crystal; case; method; EA [eV]
WS2; nanosheet, +2% uniaxial strain in its plane, at right angles to a shortest lattice vector; PBEsol; 3.91